Relaxed structures from a DFT study of an N vacancy near the interface of SiO2 on GaN(1-100)

They can include metastable forms and reference structures, such as a clean host or a free molecule. Learned potentials proposed many of the starting structures, and made any amorphous part.

A periodic cell (Ga80H4N79O70Si35, charge +3), relaxed in HSE06:
268
Lattice="12.7344 0 0 0 10.3688 0 -0.7418 0.9081 25.2844" pbc="T T T"
N 10.9 4.684 0.428
Ga 10.913 2.711 0.587
N 4.58 4.809 0.648
Ga 10.944 7.917 0.636
Ga 1.399 8.031 0.598
N 10.864 9.871 0.635
N 1.47 10.019 0.611
Ga 1.415 2.779 0.689
N 7.72 4.603 0.722
N 1.406 4.73 0.679
Ga 7.744 8 0.698
Ga 4.601 2.855 0.804
Ga 4.554 8.031 0.79
N 4.627 9.986 0.835
Ga 7.738 2.682 0.932
N 7.705 9.963 0.914
Ga 12.527 0.223 1.481
Ga 9.35 5.351 1.539
Ga 12.49 5.412 1.456
N 12.519 2.172 1.58
Ga 2.978 5.465 1.589
N 9.357 7.298 1.63
N 12.557 7.361 1.595
Ga 9.358 0.195 1.706
Ga 2.994 0.262 1.686
N 9.412 2.14 1.726
N 2.99 2.213 1.696
Ga 6.176 5.41 1.651
N 2.924 7.405 1.682
N 6.161 7.351 1.694
Ga 6.155 0.249 1.83
N 6.124 2.187 1.84
Ga 12.524 2.811 3.404
N 9.366 4.764 3.429
N 12.525 4.775 3.36
Ga 12.547 7.998 3.414
N 12.543 9.961 3.384
Ga 2.984 2.841 3.497
Ga 9.386 2.811 3.506
N 2.988 4.799 3.45
N 6.172 4.791 3.509
Ga 2.956 8.015 3.495
Ga 6.173 7.991 3.514
Ga 9.367 7.963 3.452
N 9.369 9.92 3.528
N 2.981 9.971 3.513
Ga 6.168 2.841 3.599
N 6.165 9.938 3.62
Ga 1.369 5.423 4.321
Ga 10.962 5.414 4.323
Ga 1.368 0.241 4.357
Ga 4.558 0.24 4.446
Ga 7.789 0.222 4.44
Ga 10.978 0.216 4.364
N 1.371 2.198 4.393
N 10.976 2.172 4.417
Ga 4.569 5.437 4.383
Ga 7.79 5.417 4.38
N 1.371 7.372 4.432
N 4.553 7.38 4.441
N 7.781 7.361 4.428
N 10.975 7.362 4.4
N 4.555 2.194 4.469
N 7.794 2.182 4.459
Ga 1.385 2.829 6.206
Ga 10.954 2.823 6.219
N 1.393 4.79 6.219
N 7.793 4.791 6.249
N 10.96 4.782 6.206
Ga 1.393 8.021 6.243
Ga 7.785 8.017 6.241
Ga 10.97 8.015 6.217
N 1.391 9.973 6.232
N 10.971 9.965 6.237
Ga 4.585 2.836 6.261
Ga 7.793 2.835 6.26
N 4.595 4.792 6.252
Ga 4.577 8.024 6.255
N 4.571 9.97 6.289
N 7.784 9.966 6.288
Ga -0.209 5.432 7.093
Ga 3.001 5.438 7.085
Ga 6.2 5.441 7.135
Ga 9.389 5.433 7.14
Ga -0.189 10.608 7.138
Ga 2.975 10.613 7.144
N -0.197 2.197 7.165
N 2.976 2.201 7.161
N 6.19 2.206 7.179
N 9.38 2.203 7.204
N -0.174 7.375 7.229
N 2.974 7.381 7.233
N 6.174 7.389 7.181
N 9.392 7.384 7.172
Ga 6.18 10.617 7.152
Ga 9.384 10.615 7.152
Ga -0.224 2.831 8.96
Ga 3.011 2.829 8.955
Ga 6.21 2.865 8.98
Ga 9.365 2.856 9.02
N -0.189 4.794 9.034
N 3.013 4.795 9.017
N 6.21 4.821 9.005
N 9.419 4.808 9.008
Ga -0.198 8.035 9.046
Ga 6.194 8.048 8.99
Ga 9.392 8.048 8.976
N -0.19 9.969 9.007
N 2.998 9.976 9.01
N 6.176 9.993 9.002
N 9.379 10 9.014
Ga 3.027 8.045 9.053
Ga 1.413 5.566 9.592
N 1.389 2.17 9.823
N 4.605 2.22 9.882
Ga 4.63 5.481 9.877
Ga 7.829 5.452 9.89
N 7.8 7.404 9.883
Ga 1.407 10.518 9.906
Ga 4.596 10.625 9.911
Ga 10.962 10.632 9.92
Ga 7.763 10.664 9.883
N 7.763 2.249 9.983
N 10.963 2.229 9.97
Ga 10.96 5.454 9.98
N 4.594 7.418 10.01
N 10.975 7.394 9.985
N 1.436 7.375 10.14
Ga 1.374 2.437 11.624
Ga 4.613 2.847 11.668
N 4.67 4.831 11.723
N 7.872 4.816 11.735
Ga 7.819 8.119 11.65
N 7.737 10.06 11.707
Ga 7.734 2.88 11.832
Ga 10.943 2.884 11.785
Ga 10.952 8.048 11.787
Ga 4.676 8.123 11.828
N 1.407 9.955 11.793
N 4.588 10.028 11.756
N 10.966 9.989 11.755
N 10.963 4.835 11.856
Ga 1.419 8.023 12.053
N 3.001 2.15 12.489
Ga 6.313 5.49 12.591
N 6.302 7.418 12.623
Ga 9.341 10.641 12.62
N -0.163 2.178 12.662
N 9.356 2.204 12.672
N 9.341 7.469 12.684
Ga -0.215 10.538 12.742
Ga 6.175 10.637 12.742
N 6.084 2.253 12.836
Ga 9.306 5.488 12.839
Ga 3.364 5.619 12.782
Ga 3.031 10.56 12.788
N -0.234 7.355 12.974
O 2.002 4.465 13.057
N 3.167 7.455 13.141
Ga 12.172 5.496 13.159
H 9.393 2.48 13.653
Si 2.687 3.14 13.859
O 6.412 4.604 14.156
O 6.093 9.588 14.229
O 9.178 9.832 14.21
Si -0.011 2.769 14.32
Si 5.734 3.184 14.349
Si 6.404 8.026 14.29
Si 9.237 8.242 14.294
O -0.131 9.652 14.319
H 2.928 10.32 14.285
O -0.328 4.329 14.448
O 4.104 3.543 14.46
O 9.58 5.091 14.592
Si 12.179 8.146 14.595
O 1.541 2.517 14.776
O 5.24 7.111 14.946
O 7.854 7.656 14.916
O 11.665 1.824 15.045
Si 3.671 7.511 14.958
O 10.632 7.833 14.971
O 6.064 2.36 15.667
O 3.648 8.917 15.732
O 2.908 6.323 15.75
O 0.192 7.357 15.76
Si 9.359 4.646 16.149
O 7.9 3.997 16.306
O 10.409 3.485 16.534
Si 11.296 2.166 16.6
Si 7.097 2.742 16.884
O 8.009 1.439 17.074
O 10.55 0.917 17.261
O -0.02 2.474 17.279
O 9.501 5.763 17.289
Si 2.783 6.289 17.428
Si 0.08 7.486 17.405
Si 3.847 9.106 17.367
O 0.352 9.056 17.65
O 2.723 10.21 17.708
O 1.24 6.456 17.858
O 3.609 7.59 17.903
O 5.239 9.554 18.043
Si 9.171 1.042 18.115
O 3.393 4.957 18.074
O 11.444 7.132 18.127
O 6.393 3.145 18.255
Si 10.054 6.474 18.636
Si 1.389 9.875 18.572
Si 0.402 2.374 18.845
O 8.846 10.02 18.779
O 1.655 3.31 19.063
O 8.915 7.51 19.093
O 0.751 0.838 19.174
O 9.368 2.229 19.198
Si 3.072 3.963 19.34
O 4.183 2.816 19.477
Si 5.765 2.561 19.629
Si 5.604 9.826 19.635
O 11.902 2.885 19.721
O 1.851 8.848 19.697
O 6.066 0.994 19.764
Si 8.49 8.868 19.839
O 10.381 5.578 19.952
O 6.879 8.922 20.09
Si 10.518 2.353 20.351
O 4.266 9.619 20.537
O 2.998 4.745 20.738
O 10.793 0.868 20.876
O 6.41 3.283 20.92
Si 2.92 8.764 20.896
O 3.42 7.264 21.026
O 8.121 5.293 21.174
O 5.433 5.671 21.225
O 9.396 9.056 21.179
Si 9.717 5.03 21.336
O 10.017 3.439 21.424
Si 3.852 5.834 21.547
Si 6.678 4.715 21.614
O 12.037 8.997 21.756
Si 10.672 9.891 21.757
O 2.026 9.177 22.153
O 10.31 5.691 22.724
Si 0.543 9.297 22.793
O 3.478 5.712 23.129
O 0.288 10.88 23.132
O 6.712 4.673 23.231
O 10.504 10.418 23.268
O 8.209 11.016 23.837
O 2.626 0.869 23.858
O 5.426 11.041 23.9
O 8.273 6.619 23.983
Si 9.877 6.438 24.105
O 5.617 6.808 24.15
O 0.523 8.43 24.151
Si 9.744 1.019 24.27
Si 1.097 1.279 24.265
Si 6.902 5.868 24.281
O 10.091 2.58 24.367
O 0.8 2.841 24.379
Si 4.028 6.577 24.37
O 10.465 7.887 24.371
Si 6.859 1.142 24.549
Si 4.031 1.277 24.503
O 3.442 8.046 24.532
H 7.033 8.709 24.471
O 4.081 2.868 24.555
O 6.949 2.711 24.671
H 0.699 5.968 24.995

A periodic cell (Ga80H4N79O70Si35, charge +3), relaxed in HSE06:
268
Lattice="12.7344 0 0 0 10.3688 0 -0.7418 0.9081 25.2844" pbc="T T T"
N 10.89 4.688 0.438
Ga 10.892 2.711 0.593
N 4.563 4.805 0.632
Ga 1.381 8.025 0.594
N 10.843 9.872 0.64
N 1.447 10.015 0.611
Ga 1.39 2.774 0.694
N 7.712 4.588 0.718
N 1.383 4.725 0.683
Ga 10.922 7.923 0.662
Ga 7.725 7.993 0.702
Ga 4.58 2.85 0.802
Ga 4.538 8.027 0.796
N 4.607 9.982 0.838
Ga 7.717 2.671 0.935
N 7.684 9.958 0.915
Ga 12.505 0.217 1.486
Ga 9.331 5.343 1.546
Ga 12.471 5.407 1.469
N 12.495 2.166 1.584
Ga 6.16 5.398 1.644
Ga 2.959 5.457 1.582
N 9.334 7.29 1.641
N 12.542 7.357 1.602
Ga 9.335 0.189 1.711
Ga 2.972 0.254 1.687
N 9.39 2.133 1.73
N 2.968 2.205 1.694
N 6.144 7.34 1.696
N 2.905 7.396 1.677
Ga 6.133 0.24 1.833
N 6.101 2.179 1.84
Ga 12.491 2.798 3.409
N 2.955 4.785 3.446
N 9.332 4.75 3.435
N 12.489 4.762 3.367
Ga 12.517 7.985 3.422
N 12.508 9.948 3.385
Ga 2.951 2.828 3.497
Ga 9.353 2.797 3.512
N 6.14 4.776 3.505
Ga 9.334 7.949 3.462
Ga 2.924 7.999 3.494
Ga 6.143 7.974 3.517
N 9.335 9.906 3.529
N 2.946 9.955 3.51
Ga 6.135 2.826 3.601
N 6.132 9.922 3.62
Ga 1.335 5.405 4.322
Ga 10.925 5.397 4.334
Ga 1.333 0.224 4.357
Ga 4.522 0.221 4.443
Ga 7.754 0.204 4.442
Ga 10.943 0.199 4.368
N 1.338 2.18 4.391
N 10.942 2.156 4.421
Ga 4.535 5.419 4.381
Ga 7.754 5.399 4.386
N 7.747 7.342 4.434
N 10.943 7.345 4.407
N 1.34 7.354 4.433
N 4.52 7.362 4.439
N 4.52 2.175 4.466
N 7.759 2.164 4.46
Ga 1.338 2.804 6.206
Ga 10.909 2.8 6.225
N 1.341 4.765 6.216
N 4.547 4.768 6.249
N 10.908 4.758 6.219
Ga 1.347 7.995 6.247
Ga 7.74 7.992 6.247
Ga 10.925 7.989 6.226
N 1.342 9.947 6.23
N 10.924 9.94 6.236
Ga 4.537 2.812 6.259
Ga 7.748 2.811 6.263
N 7.746 4.766 6.257
Ga 4.531 7.998 6.256
N 4.523 9.945 6.283
N 7.739 9.942 6.286
Ga 2.949 5.41 7.081
Ga 6.149 5.413 7.14
Ga 12.476 5.403 7.102
Ga 2.926 10.584 7.138
Ga 6.131 10.59 7.144
Ga 12.497 10.581 7.138
N 2.928 2.172 7.156
N 6.141 2.179 7.176
N 9.334 2.176 7.205
N 12.492 2.169 7.168
Ga 9.337 5.406 7.159
N 12.515 7.345 7.237
N 2.926 7.353 7.232
N 6.127 7.36 7.18
N 9.345 7.355 7.181
Ga 9.338 10.587 7.151
Ga 2.948 2.793 8.953
Ga 6.145 2.833 8.978
Ga 9.312 2.825 9.02
Ga 12.456 2.793 8.969
N -0.252 4.757 9.047
N 2.941 4.76 8.997
N 6.141 4.788 9.013
N 9.351 4.777 9.039
Ga 6.132 8.014 8.989
Ga 9.337 8.009 8.988
N -0.254 9.93 9.002
N 2.939 9.94 8.999
N 6.118 9.959 8.988
N 9.324 9.963 9.008
Ga -0.256 7.997 9.058
Ga 2.964 8.01 9.055
Ga 1.352 5.532 9.597
N 1.332 2.119 9.826
N 4.541 2.184 9.877
Ga 7.748 5.409 9.908
Ga 4.544 5.452 9.872
N 7.737 7.357 9.889
Ga 1.345 10.463 9.895
Ga 4.538 10.591 9.895
Ga 7.705 10.627 9.862
Ga 10.902 10.597 9.919
N 7.707 2.214 9.971
N 10.903 2.195 9.973
Ga 10.908 5.417 10.01
N 4.535 7.387 9.999
N 10.916 7.357 10
N 1.37 7.337 10.153
Ga 1.316 2.335 11.636
Ga 7.735 8.077 11.649
Ga 4.533 2.835 11.658
N 4.548 4.807 11.686
N 10.895 9.942 11.75
N 4.527 9.977 11.729
N 7.674 10.012 11.676
Ga 7.672 2.808 11.821
Ga 10.877 2.862 11.788
N 7.754 4.757 11.806
Ga 10.898 8.005 11.806
Ga 4.59 8.067 11.824
N 1.336 9.89 11.781
N 10.855 4.807 11.886
Ga 1.341 7.935 12.094
N 2.934 2.151 12.495
N -0.243 2.118 12.64
Ga 6.181 5.415 12.61
N 6.225 7.353 12.63
Ga 9.272 10.598 12.594
N 9.294 2.156 12.665
N 9.261 7.449 12.691
Ga -0.28 10.487 12.719
Ga 2.969 10.512 12.742
Ga 6.113 10.584 12.696
N 6.037 2.19 12.78
Ga 9.222 5.488 12.771
Ga 3.439 5.556 13.005
N -0.36 7.315 13.048
N 3.118 7.436 13.155
Ga 11.79 5.489 13.45
H 9.319 2.392 13.657
O 2.424 4.399 13.816
Si 2.758 2.846 14.088
O 5.749 4.532 14.149
O 6.057 9.557 14.197
O 9.047 9.823 14.192
H 2.869 10.264 14.234
Si -0.012 2.673 14.292
Si 6.339 7.993 14.283
Si 9.15 8.241 14.296
O -0.198 9.675 14.332
Si 5.655 2.94 14.362
O -0.112 4.255 14.38
O 9.965 5.212 14.532
Si 12.095 8.177 14.624
O 1.462 2.176 14.747
O 4.139 2.559 14.816
O 7.787 7.598 14.913
O 5.164 7.128 14.971
Si 3.611 7.606 14.963
O 10.54 7.9 15.01
O 11.585 1.879 15.084
O 6.516 2.304 15.519
O 3.668 9.024 15.72
O 2.801 6.488 15.786
O 0.084 7.405 15.817
O 8.12 4.151 16.094
Si 9.6 4.778 16.139
O 10.599 3.632 16.641
Si 11.437 2.265 16.661
Si 7.389 2.861 16.76
O 8.357 1.621 17.015
O 0.163 2.573 17.247
O 9.645 5.911 17.261
Si 3.889 9.213 17.349
Si 2.754 6.431 17.447
O 10.791 1.039 17.457
Si 0.084 7.627 17.451
O 0.438 9.189 17.61
O 2.798 10.341 17.718
O 1.224 6.587 17.927
O 3.614 7.714 17.91
O 3.393 5.088 18.023
O 5.298 9.629 18.009
O 6.611 3.245 18.102
Si 9.34 1.125 18.179
O 11.46 7.366 18.238
Si 1.462 9.986 18.567
Si 10.106 6.601 18.669
O 8.904 10.075 18.712
Si 0.506 2.467 18.836
O 1.756 3.384 19.115
O 8.9 7.565 19.111
O 0.822 0.933 19.195
O 9.416 2.266 19.317
O 4.334 2.963 19.262
Si 3.176 4.067 19.277
Si 5.904 2.688 19.465
O 6.138 1.113 19.647
Si 5.65 9.946 19.594
O 11.966 2.976 19.66
O 1.903 8.947 19.689
Si 8.525 8.964 19.815
O 10.446 5.668 19.953
O 6.923 9.055 20.081
Si 10.636 2.427 20.389
O 4.313 9.74 20.508
O 3.16 4.809 20.693
O 6.495 3.412 20.779
O 10.952 0.95 20.916
Si 2.984 8.849 20.878
O 3.513 7.355 20.987
O 9.453 9.172 21.132
O 8.216 5.356 21.188
O 5.543 5.798 21.233
Si 9.809 5.106 21.348
O 10.163 3.53 21.455
Si 3.952 5.928 21.518
Si 6.758 4.789 21.578
O 12.071 9.009 21.754
Si 10.741 9.954 21.754
O 2.073 9.201 22.147
O 10.378 5.765 22.741
Si 0.585 9.301 22.785
O 3.513 5.764 23.08
O 0.295 10.878 23.126
O 6.755 4.669 23.195
O 10.508 10.443 23.267
O 8.196 11.011 23.84
O 2.611 0.873 23.867
O 5.41 11.034 23.902
O 8.283 6.613 23.987
Si 9.888 6.462 24.125
O 0.555 8.429 24.14
O 5.63 6.792 24.154
Si 9.729 1.021 24.275
Si 1.082 1.281 24.27
Si 6.915 5.849 24.273
O 10.064 2.585 24.372
O 0.775 2.841 24.381
Si 4.037 6.586 24.36
O 10.46 7.915 24.396
Si 6.843 1.136 24.549
Si 4.018 1.275 24.508
O 3.462 8.057 24.527
H 7.026 8.705 24.474
O 4.069 2.866 24.555
O 6.926 2.707 24.668
H 0.669 5.961 24.998

A periodic cell (Ga80H4N79O70Si35, charge +2, net moment 1 μB), relaxed in HSE06:
268
Lattice="12.7344 0 0 0 10.3688 0 -0.7418 0.9081 25.2844" pbc="T T T"
N 10.893 4.695 0.432
Ga 10.901 2.723 0.6
N 4.572 4.82 0.646
Ga 10.931 7.931 0.65
Ga 1.389 8.048 0.595
N 1.453 10.039 0.611
Ga 1.4 2.795 0.7
N 7.713 4.61 0.716
N 1.393 4.746 0.685
Ga 7.732 8.008 0.704
N 10.846 9.886 0.66
Ga 4.588 2.867 0.811
Ga 4.544 8.038 0.786
N 4.613 9.997 0.836
Ga 7.725 2.692 0.946
N 7.691 9.973 0.92
Ga 12.513 0.239 1.499
Ga 9.338 5.361 1.547
Ga 12.48 5.426 1.471
N 12.506 2.188 1.588
Ga 2.967 5.479 1.595
N 9.342 7.309 1.634
N 12.55 7.379 1.594
Ga 9.339 0.209 1.725
Ga 2.98 0.276 1.692
N 2.977 2.227 1.7
N 9.398 2.154 1.735
Ga 6.165 5.42 1.655
N 2.914 7.42 1.675
N 6.148 7.361 1.693
Ga 6.139 0.259 1.838
N 6.108 2.199 1.846
Ga 12.506 2.829 3.417
N 2.968 4.815 3.45
N 9.345 4.78 3.434
N 12.504 4.793 3.365
Ga 12.53 8.014 3.421
N 12.523 9.978 3.39
Ga 9.366 2.826 3.519
Ga 2.964 2.858 3.506
N 6.148 4.804 3.509
Ga 2.938 8.029 3.496
Ga 6.151 8.002 3.519
Ga 9.347 7.976 3.462
N 9.346 9.934 3.539
N 2.961 9.986 3.512
Ga 6.145 2.854 3.609
N 6.142 9.951 3.623
Ga 1.35 5.439 4.338
Ga 10.943 5.43 4.342
Ga 10.957 0.232 4.379
Ga 1.348 0.258 4.369
N 1.353 2.216 4.394
N 10.956 2.19 4.422
Ga 7.763 5.43 4.389
Ga 4.544 5.45 4.401
N 1.353 7.389 4.426
N 4.533 7.395 4.439
N 7.757 7.375 4.429
N 10.955 7.379 4.399
Ga 7.764 0.235 4.451
Ga 4.535 0.254 4.456
N 4.533 2.209 4.473
N 7.771 2.195 4.461
Ga 10.932 2.847 6.229
Ga 1.36 2.852 6.215
N 1.365 4.81 6.217
N 10.936 4.804 6.216
Ga 1.367 8.036 6.246
Ga 7.752 8.028 6.25
Ga 10.948 8.029 6.226
N 1.365 9.992 6.231
N 10.946 9.982 6.241
Ga 7.763 2.849 6.267
Ga 4.553 2.857 6.271
N 4.555 4.811 6.263
N 7.754 4.804 6.251
Ga 4.544 8.035 6.263
N 4.541 9.984 6.291
N 7.752 9.979 6.291
Ga 9.352 5.447 7.143
Ga 2.954 5.455 7.135
Ga 12.513 5.453 7.135
Ga -0.211 0.258 7.152
Ga 2.945 0.26 7.158
Ga 6.146 0.259 7.162
Ga 9.356 0.26 7.154
N 2.948 2.218 7.164
N 6.16 2.218 7.182
N 9.352 2.217 7.197
N 12.514 2.215 7.164
Ga 6.16 5.451 7.155
N -0.202 7.402 7.219
N 2.947 7.404 7.224
N 6.143 7.399 7.183
N 9.36 7.398 7.166
Ga -0.244 2.867 8.961
Ga 2.972 2.86 8.961
Ga 6.172 2.871 8.988
Ga 9.333 2.869 9.015
N -0.218 4.827 9.024
N 2.959 4.821 9.018
N 6.161 4.827 9.028
N 9.353 4.82 9.002
Ga 6.147 8.049 9.001
Ga -0.201 8.055 9.047
Ga 9.357 8.057 8.976
N -0.207 10 9.013
N 2.953 9.999 9.013
N 6.138 9.998 9.005
N 9.345 10.012 9.007
Ga 2.961 8.057 9.053
Ga 1.372 5.516 9.836
N 1.362 2.219 9.851
N 4.57 2.218 9.886
Ga 4.564 5.483 9.898
Ga 7.777 5.454 9.928
Ga 10.912 5.468 9.937
N 7.762 7.405 9.879
Ga 1.378 10.605 9.932
Ga 4.551 10.621 9.915
Ga 7.73 10.664 9.883
Ga 10.934 10.653 9.906
N 10.931 2.246 9.952
N 7.735 2.253 9.975
N 4.546 7.424 10
N 10.942 7.417 9.962
N 1.394 7.424 10.107
Ga 1.335 2.839 11.599
Ga 4.607 2.88 11.657
O 1.361 4.867 11.73
Ga 7.771 8.095 11.653
N 7.706 10.041 11.697
N 10.941 10.028 11.74
Ga 7.72 2.888 11.82
Ga 10.915 2.902 11.766
N 4.566 4.832 11.757
N 7.808 4.829 11.792
N 10.902 4.851 11.801
Ga 4.584 8.061 11.839
Ga 10.922 8.084 11.763
N 1.394 9.999 11.799
N 4.522 10.007 11.763
Ga 1.395 8.066 11.999
N 2.943 2.326 12.486
N -0.16 2.244 12.634
N 6.246 7.397 12.622
Ga 9.311 10.644 12.609
N 9.336 2.209 12.662
Ga 3.018 5.403 12.739
Ga 6.205 5.457 12.661
N 9.313 7.48 12.669
Ga -0.223 10.611 12.707
Ga 2.971 10.639 12.747
Ga 6.136 10.594 12.713
N 6.079 2.209 12.789
Ga -0.341 5.513 12.774
Ga 9.328 5.498 12.848
N -0.256 7.418 12.893
N 3.07 7.34 13.091
H 9.367 2.488 13.643
Si 2.866 2.975 14.052
Si 0.025 2.916 14.238
O -0.044 4.508 14.216
O 6.272 4.515 14.215
O 6.044 9.576 14.223
O 9.13 9.837 14.2
Si 6.354 8.012 14.28
Si 9.202 8.246 14.276
O -0.222 9.702 14.282
H 2.962 10.563 14.277
Si 5.827 2.999 14.368
Si 12.143 8.168 14.523
O 9.613 5.098 14.608
O 1.535 2.594 14.81
O 4.231 2.984 14.806
O 5.189 7.093 14.931
Si 3.6 7.431 14.87
O 7.816 7.652 14.896
O 10.605 7.844 14.946
O 11.675 2.09 15.058
O 6.404 2.118 15.554
O 3.541 8.848 15.648
O 2.851 6.244 15.688
O 0.192 7.441 15.709
O 8.234 3.663 16.247
Si 9.48 4.664 16.166
Si 11.439 2.368 16.647
O 10.77 3.822 16.686
Si 7.258 2.565 16.858
O 10.596 1.136 17.219
O 7.992 1.211 17.272
O 0.15 2.433 17.334
O 9.283 5.772 17.318
Si 0.02 7.468 17.344
Si 3.788 9.048 17.278
Si 2.718 6.248 17.353
O 2.652 10.136 17.644
O 0.259 9.011 17.743
O 1.18 6.435 17.794
O 3.579 7.53 17.826
O 3.296 4.905 18
O 11.363 7.05 17.99
O 5.179 9.529 17.958
O 6.447 3.161 18.108
Si 9.297 1.018 18.175
Si 9.996 6.448 18.612
Si 1.374 9.798 18.59
O 9.214 9.954 18.83
Si 0.475 2.303 18.918
O 1.726 3.207 19.24
O 8.905 7.486 19.163
O 0.782 0.758 19.251
O 9.396 2.218 19.259
Si 3.088 4.005 19.346
Si 5.851 2.628 19.525
O 4.284 2.957 19.486
Si 5.611 9.878 19.519
O 6.064 1.047 19.617
O 11.94 2.836 19.735
O 1.926 8.765 19.676
Si 8.563 8.891 19.849
O 10.408 5.568 19.924
O 6.943 9.044 19.96
Si 10.553 2.359 20.4
O 4.298 9.696 20.471
O 2.99 4.898 20.674
O 6.556 3.303 20.816
Si 2.985 8.814 20.889
O 10.798 0.887 20.966
O 3.588 7.372 21.145
O 8.171 5.337 21.184
O 5.466 5.631 21.205
Si 9.763 5.062 21.334
O 9.382 9.06 21.252
O 10.073 3.475 21.45
Si 6.739 4.712 21.587
Si 3.903 5.877 21.552
O 12.046 9.01 21.771
Si 10.672 9.891 21.812
O 2.043 9.259 22.105
O 10.349 5.731 22.722
Si 0.569 9.337 22.779
O 3.497 5.697 23.123
O 0.287 10.914 23.122
O 6.748 4.658 23.206
O 10.511 10.401 23.33
O 8.203 11.032 23.845
O 2.614 0.892 23.866
O 5.417 11.055 23.904
O 8.279 6.614 23.974
Si 9.884 6.451 24.111
O 5.623 6.788 24.125
O 0.568 8.467 24.135
Si 9.735 1.027 24.298
Si 1.084 1.304 24.271
Si 6.911 5.853 24.268
O 10.083 2.588 24.378
O 0.788 2.866 24.384
Si 4.034 6.576 24.365
O 10.466 7.9 24.385
Si 4.022 1.292 24.512
O 3.461 8.05 24.52
H 7.019 8.713 24.475
Si 6.849 1.153 24.558
O 4.074 2.883 24.56
O 6.935 2.722 24.681
H 0.684 5.98 25
